DFT results

1. rhombohedral molybdenum diboride, palladium substituting for molybdenum, dopant: Pd, 12.5%: DFT-HSE06 density of states N(E) averaged over approximately E_F ± 0.4 eV 0.279 states/eV per atom
2. WV2Si6 in C222: DFT-HSE06 density of states N(E) averaged over approximately E_F ± 0.4 eV 0.270 states/eV per atom
3. ZnAuPd2 in P4/mmm, copper substituting for gold, 1 in every 8 substituted: DFT-PBEsol density of states N(E) averaged over approximately E_F ± 0.4 eV 0.285 states/eV per atom
4. Cr3Nb4 in P6/mmm: DFT-PBEsol density of states N(E) averaged over approximately E_F ± 0.4 eV 1.020 states/eV per atom
5. MoPdSe4 in P21/c: DFT-PBEsol density of states N(E) averaged over approximately E_F ± 0.4 eV 0.569 states/eV per atom
6. Pt3Co3Fe2 in Pmmm, aluminum substituting for iron, 1 in every 8 substituted: DFT-PBEsol density of states N(E) averaged over approximately E_F ± 0.4 eV 0.993 states/eV per atom, spin polarisation near the Fermi level -34.78 %, total magnetization of the cell 42.74 μB, maximum atom-resolved spin moment 2.870 μB
7. Pd2ScY in Fm-3m: DFT-PBEsol density of states N(E) averaged over approximately E_F ± 0.4 eV 0.706 states/eV per atom
8. IrCa6Sr2 in Fm-3m, zirconium substituting for calcium, 1 in every 24 substituted: DFT-PBEsol density of states N(E) averaged over approximately E_F ± 0.4 eV 0.948 states/eV per atom
9. Ni2PtCo in P4/mmm: DFT-HSE06 (remark: doubtful: the cell isn't fully relaxed) density of states N(E) averaged over approximately E_F ± 0.4 eV 0.279 states/eV per atom, spin polarisation near the Fermi level -36.96 %, Voigt–Reuss–Hill shear modulus 81.28 GPa, Young's modulus (Voigt–Reuss–Hill average) 211.2 GPa, elastic modulus C11 253.4 GPa, elastic modulus C12 175.6 GPa
10. AlGa2Sr2 in C2/m, copper substituting for gallium (9-fold site), 1 in every 12 substituted: HSE03 density of states N(E) averaged over approximately E_F ± 0.4 eV 0.431 states/eV per atom
11. RuNiLaGe2 in I-4m2: DFT-r2SCAN density of states N(E) averaged over approximately E_F ± 0.4 eV 0.594 states/eV per atom
12. NiHfP in P-6m2, iron substituting for nickel, 1 in every 12 substituted: r²SCAN+rVV10 density of states N(E) averaged over approximately E_F ± 0.4 eV 0.445 states/eV per atom
13. CeRuSi3 in I4mm, Pd substituting for Ru, 1 in 5: DFT-HSE06 density of states N(E) averaged over approximately E_F ± 0.4 eV 0.525 states/eV per atom
14. Al3NiSr3Ge2 in P31m: mBEEF density of states N(E) averaged over approximately E_F ± 0.4 eV 0.415 states/eV per atom
15. RhPtCu2 in P4/mmm: HSEsol density of states N(E) averaged over approximately E_F ± 0.4 eV 0.891 states/eV per atom
16. Al9NiMo2 in P1: optB86b-vdW density of states N(E) averaged over approximately E_F ± 0.4 eV 0.467 states/eV per atom